DFT results

tetragonal (P42/nmc) ZrO2 with Pb on 3.12% of the cation sites and compensating vacancies on 1.56% of the O sites, stress-free, one quasi-random Zr31PbO63 cell | LDA (remark: not checked against measurements) | smallest of the three pseudocubic lattice parameters: 5.043 Å | b_pc (a_pc ≤ b_pc ≤ c_pc): 5.043 Å | pseudocubic long-axis length: 5.123 Å
Yb-doped tetragonal (P42/nmc) HfO2 with Yb on 18.8% of cation sites and compensating vacancies on 4.69% of O sites, stress-free, one quasi-random Hf26Yb6O61 cell | r2SCAN+rVV10 (remark: not checked against measurements; the tetragonal cell is distorted, and is tetragonal only on average; nearer to cubic than to tetragonal) | smallest of the three pseudocubic lattice parameters: 5.101 Å | b_pc (a_pc ≤ b_pc ≤ c_pc): 5.104 Å | pseudocubic long-axis length: 5.105 Å
tetragonal (P42/nmc) Hf0.5Zr0.5O2 with Al on 6.25% of the cation sites and compensating vacancies on 1.56% of the O sites, clamped to the polar phase's (111) plane at -3% biaxial strain, in its own lowest orientation, one quasi-random Hf15Zr15Al2O63 cell | r2SCAN+rVV10 (remark: not checked against measurements; the tetragonal cell is distorted, and is tetragonal only on average) | smallest of the three pseudocubic lattice parameters: 5.054 Å | b_pc (a_pc ≤ b_pc ≤ c_pc): 5.068 Å | pseudocubic long-axis length: 5.253 Å
N-substituted t-phase ZrO2 (space group P42/nmc), 3.12% of anion sites N, 1.56% of O sites vacant for charge compensation, clamped to the polar phase's (111) plane at 0% biaxial strain, in its own lowest orientation, Zr32O61N2 cell | r²SCAN (remark: not checked against measurements) | smallest of the three pseudocubic lattice parameters: 5.103 Å | b_pc (a_pc ≤ b_pc ≤ c_pc): 5.105 Å | pseudocubic long-axis length: 5.209 Å
monoclinic (P21/c) HfO2 with In on 6.25% of the cation sites and compensating vacancies on 1.56% of the O sites, clamped to the polar phase's (111) plane at +2% biaxial strain, in its own lowest orientation, one quasi-random Hf30In2O63 cell | r2SCAN+rVV10 (remark: not checked against measurements) | smallest of the three pseudocubic lattice parameters: 4.945 Å | b_pc (a_pc ≤ b_pc ≤ c_pc): 5.111 Å | pseudocubic long-axis length: 5.298 Å
antipolar Pbca phase of Hf0.5Zr0.5O2 with Al and Ta substituted on 6.25% and 6.25% of the cation sites, respectively, stress-free, one quasi-random Hf14Zr14Al2Ta2O64 cell | r²SCAN (remark: not checked against measurements) | smallest of the three pseudocubic lattice parameters: 4.991 Å | b_pc (a_pc ≤ b_pc ≤ c_pc): 5.055 Å | pseudocubic long-axis length: 5.217 Å
Hf0.5Zr0.5O2 with the monoclinic P21/c structure and 6.25% cationic substitution by Te, stress-free, one quasi-random Hf15Zr15Te2O64 cell | HSE (remark: not checked against measurements) | smallest of the three pseudocubic lattice parameters: 5.159 Å | b_pc (a_pc ≤ b_pc ≤ c_pc): 5.192 Å | pseudocubic long-axis length: 5.340 Å
Gd/Ta co-doped tetragonal ZrO2 (P42/nmc) with 6.25% Gd and 6.25% Ta on the cation sites, stress-free, one quasi-random Zr28Gd2Ta2O64 cell | LDA (remark: not checked against measurements) | smallest of the three pseudocubic lattice parameters: 5.041 Å | b_pc (a_pc ≤ b_pc ≤ c_pc): 5.067 Å | pseudocubic long-axis length: 5.109 Å
antipolar Pbca phase of ZrO2 with Y substituted on 6.25% of the cation sites and 1.56% of the O sites vacant for charge compensation, clamped to the polar phase's (111) plane at -3% biaxial strain, in its own lowest orientation, one quasi-random Zr30Y2O63 cell | r²SCAN (remark: not checked against measurements) | smallest of the three pseudocubic lattice parameters: 5.011 Å | b_pc (a_pc ≤ b_pc ≤ c_pc): 5.075 Å | pseudocubic long-axis length: 5.224 Å
Y/Nb co-doped tetragonal HfO2 (P42/nmc) with 3.12% Y and 3.12% Nb on the cation sites, stress-free, one quasi-random Hf30YNbO64 cell | HSE (remark: not checked against measurements) | smallest of the three pseudocubic lattice parameters: 5.064 Å | b_pc (a_pc ≤ b_pc ≤ c_pc): 5.068 Å | pseudocubic long-axis length: 5.198 Å
tetragonal (P42/nmc) HfO2 doped with 6.25 at.% Si (cation basis), clamped to the polar phase's (001) plane at -3% biaxial strain, in its own lowest orientation, one quasi-random Hf30Si2O64 cell | GGA-PBEsol (remark: not checked against measurements; the tetragonal cell is distorted, and is tetragonal only on average) | smallest of the three pseudocubic lattice parameters: 4.838 Å | b_pc (a_pc ≤ b_pc ≤ c_pc): 5.107 Å | pseudocubic long-axis length: 5.264 Å
tetragonal P42/nmc phase of Hf0.5Zr0.5O2 with 3.12% of the O sublattice left vacant without charge compensation, stress-free, one quasi-random Hf16Zr16O62 cell | GGA-PBEsol (remark: not checked against measurements) | smallest of the three pseudocubic lattice parameters: 5.052 Å | b_pc (a_pc ≤ b_pc ≤ c_pc): 5.052 Å | pseudocubic long-axis length: 5.161 Å
tetragonal (P42/nmc) ZrO2 with Y on 3.12% of the cation sites, Ga on 3.12% of the cation sites and compensating vacancies on 1.56% of the O sites, stress-free, one quasi-random Zr30YGaO63 cell | GGA-PBEsol (remark: not checked against measurements) | smallest of the three pseudocubic lattice parameters: 5.073 Å | b_pc (a_pc ≤ b_pc ≤ c_pc): 5.077 Å | pseudocubic long-axis length: 5.165 Å
vacancy-compensated P21/c HfO2 with 6.25 cation% Y and 1.56% of the O sites empty (dopants filling adjacent cation layers in sequence, layer normal along c of the polar phase), stress-free, Hf30Y2O63 cell | GGA-PBEsol (remark: not checked against measurements) | smallest of the three pseudocubic lattice parameters: 5.126 Å | b_pc (a_pc ≤ b_pc ≤ c_pc): 5.187 Å | pseudocubic long-axis length: 5.292 Å
Al/V co-doped tetragonal ZrO2 (P42/nmc) with 9.38% Al and 9.38% V on the cation sites, stress-free, one quasi-random Zr26Al3V3O64 cell | LDA (remark: not checked against measurements; the tetragonal cell is distorted, and is tetragonal only on average) | smallest of the three pseudocubic lattice parameters: 4.978 Å | b_pc (a_pc ≤ b_pc ≤ c_pc): 4.979 Å | pseudocubic long-axis length: 5.172 Å
antipolar Pbca phase of HfO2 with Gd and Ta substituted on 3.12% and 3.12% of the cation sites, respectively, stress-free, one quasi-random Hf30GdTaO64 cell | r²SCAN (remark: not checked against measurements) | smallest of the three pseudocubic lattice parameters: 5.015 Å | b_pc (a_pc ≤ b_pc ≤ c_pc): 5.071 Å | pseudocubic long-axis length: 5.235 Å
Ge/Ti co-doped tetragonal Hf0.5Zr0.5O2 (P42/nmc) with 6.25% Ge and 6.25% Ti on the cation sites, stress-free, one quasi-random Hf14Zr14Ge2Ti2O64 cell | r²SCAN (remark: not checked against measurements; the tetragonal cell is distorted, and is tetragonal only on average) | smallest of the three pseudocubic lattice parameters: 5.044 Å | b_pc (a_pc ≤ b_pc ≤ c_pc): 5.053 Å | pseudocubic long-axis length: 5.245 Å
antipolar Pbca phase of Hf0.5Zr0.5O2 with Cd substituted on 3.12% of the cation sites and 1.56% of the O sites vacant for charge compensation, stress-free, one quasi-random Zr16Hf15CdO63 cell | r2SCAN+rVV10 (remark: not checked against measurements) | smallest of the three pseudocubic lattice parameters: 5.013 Å | b_pc (a_pc ≤ b_pc ≤ c_pc): 5.086 Å | pseudocubic long-axis length: 5.244 Å
Sr-doped tetragonal (P42/nmc) Hf0.5Zr0.5O2 with Sr on 9.38% of cation sites and compensating vacancies on 4.69% of O sites, stress-free, one quasi-random Zr15Hf14Sr3O61 cell | r2SCAN+rVV10 (remark: not checked against measurements; the tetragonal cell is distorted, and is tetragonal only on average; nearer to cubic than to tetragonal) | smallest of the three pseudocubic lattice parameters: 5.123 Å | b_pc (a_pc ≤ b_pc ≤ c_pc): 5.132 Å | pseudocubic long-axis length: 5.142 Å
monoclinic Hf0.5Zr0.5O2 of space group P21/c doped with Gd (6.25% of cation sites) and Sc (6.25% of cation sites), compensated by vacancies on 3.12% of O sites, stress-free, one quasi-random Hf14Zr14Gd2Sc2O62 cell | GGA-PBEsol (remark: not checked against measurements) | smallest of the three pseudocubic lattice parameters: 5.164 Å | b_pc (a_pc ≤ b_pc ≤ c_pc): 5.188 Å | pseudocubic long-axis length: 5.318 Å
Er-doped tetragonal (P42/nmc) HfO2 with Er on 6.25% of cation sites and compensating vacancies on 1.56% of O sites, clamped to the polar phase's (001) plane at -2% biaxial strain, in its own lowest orientation, one quasi-random Hf30Er2O63 cell | LDA (remark: not checked against measurements) | smallest of the three pseudocubic lattice parameters: 4.891 Å | b_pc (a_pc ≤ b_pc ≤ c_pc): 5.063 Å | pseudocubic long-axis length: 5.089 Å
antipolar Pbca phase of ZrO2 with Sc substituted on 6.25% of the cation sites and 1.56% of the O sites vacant for charge compensation, clamped to the polar phase's (111) plane at +3% biaxial strain, in its own lowest orientation, one quasi-random Zr30Sc2O63 cell | GGA-PBEsol (remark: not checked against measurements) | smallest of the three pseudocubic lattice parameters: 5.095 Å | b_pc (a_pc ≤ b_pc ≤ c_pc): 5.145 Å | pseudocubic long-axis length: 5.293 Å
monoclinic (P21/c) Hf0.75Zr0.25O2 with uncompensated vacancies on 1.56% of the O sites, stress-free, one quasi-random Hf24Zr8O63 cell | r2SCAN+rVV10 (remark: not checked against measurements) | smallest of the three pseudocubic lattice parameters: 5.097 Å | b_pc (a_pc ≤ b_pc ≤ c_pc): 5.199 Å | pseudocubic long-axis length: 5.255 Å
ZrO2, o-phase, Pbca, antipolar, clamped to the polar phase's (111) plane at -2% biaxial strain, in its own lowest orientation | r2SCAN+rVV10 (remark: not checked against measurements) | smallest of the three pseudocubic lattice parameters: 5.004 Å | b_pc (a_pc ≤ b_pc ≤ c_pc): 5.048 Å | pseudocubic long-axis length: 5.222 Å
Nb:ZrO2, monoclinic P21/c, with Nb on 12.5% and compensating vacancies on 3.12% of the cation sites, stress-free, one quasi-random Zr27Nb4O64 cell | GGA-PBEsol (remark: not checked against measurements) | smallest of the three pseudocubic lattice parameters: 5.107 Å | b_pc (a_pc ≤ b_pc ≤ c_pc): 5.198 Å | pseudocubic long-axis length: 5.269 Å
Gd-doped tetragonal (P42/nmc) HfO2 with Gd on 6.25% of cation sites and compensating vacancies on 1.56% of O sites, clamped to the polar phase's (111) plane at -2% biaxial strain, in its own lowest orientation, one quasi-random Hf30Gd2O63 cell | r2SCAN+rVV10 (remark: not checked against measurements; the tetragonal cell is distorted, and is tetragonal only on average) | smallest of the three pseudocubic lattice parameters: 5.073 Å | b_pc (a_pc ≤ b_pc ≤ c_pc): 5.093 Å | pseudocubic long-axis length: 5.213 Å
polar o-ZrO2 with 3.12% of the cations replaced by Ba and 1.56% of the O sites left vacant as compensation, clamped to the polar phase's (111) plane at -1% biaxial strain, in its own lowest orientation, one quasi-random Zr31BaO63 cell | LDA (remark: not checked against measurements) | smallest of the three pseudocubic lattice parameters: 4.999 Å | b_pc (a_pc ≤ b_pc ≤ c_pc): 5.034 Å | pseudocubic long-axis length: 5.210 Å
antipolar Pbca HfO2 co-doped with 3.12% La and 3.12% Sc on the cation sublattice and charge-compensated by 1.56% vacancies on the O sublattice, stress-free, one quasi-random Hf30LaScO63 cell | LDA (remark: not checked against measurements) | smallest of the three pseudocubic lattice parameters: 4.955 Å | b_pc (a_pc ≤ b_pc ≤ c_pc): 5.025 Å | pseudocubic long-axis length: 5.186 Å
Y/Nb co-doped tetragonal ZrO2 (P42/nmc) with 6.25% Y and 6.25% Nb on the cation sites, clamped to the polar phase's (001) plane at -2% biaxial strain, in its own lowest orientation, one quasi-random Zr28Y2Nb2O64 cell | r²SCAN (remark: not checked against measurements) | smallest of the three pseudocubic lattice parameters: 4.979 Å | b_pc (a_pc ≤ b_pc ≤ c_pc): 5.187 Å | pseudocubic long-axis length: 5.245 Å
antipolar Pbca ZrO2 co-doped with 6.25% Gd and 3.12% Ti on the cation sublattice and charge-compensated by 1.56% vacancies on the O sublattice, stress-free, one quasi-random Zr29Gd2TiO63 cell | r2SCAN+rVV10 (remark: not checked against measurements) | smallest of the three pseudocubic lattice parameters: 5.063 Å | b_pc (a_pc ≤ b_pc ≤ c_pc): 5.089 Å | pseudocubic long-axis length: 5.272 Å
t-HfO2 (space group P42/nmc) co-doped with 6.25% Y and 3.12% Ti on cation sites plus 1.56% compensating V_O per O site, stress-free, one quasi-random Hf29Y2TiO63 cell | HSE (remark: not checked against measurements; the tetragonal cell is distorted, and is tetragonal only on average) | smallest of the three pseudocubic lattice parameters: 5.082 Å | b_pc (a_pc ≤ b_pc ≤ c_pc): 5.086 Å | pseudocubic long-axis length: 5.170 Å
tetragonal P42/nmc HfO2 with La substituting 6.25% of the cation sites and F substituting 3.12% of the anion sites, stress-free, one quasi-random Hf30La2O62F2 cell | r2SCAN+rVV10 (remark: not checked against measurements) | smallest of the three pseudocubic lattice parameters: 5.090 Å | b_pc (a_pc ≤ b_pc ≤ c_pc): 5.106 Å | pseudocubic long-axis length: 5.207 Å